Calculated properties

formula & case & functional & length of the newly formed C-In bond in the product [Å] & In-In distance in the product between the atoms that were meant to bond [Å] \\
\hline
otherwise clean (110)-oriented InAs surface & reaction In(CH3)2* → InCH3* + CH3* (decomposition of an adsorbed fragment; the group's CH3 moves to a surface In atom that is three or more bonds from its site, and its In atom bonds to a surface In atom that is bonded to its site) at two bonded surface atoms (In-CH3 and As-In(CH3)2), 1.57 nm² cell & r2SCAN+rVV10 & 2.19 & 3.44 \\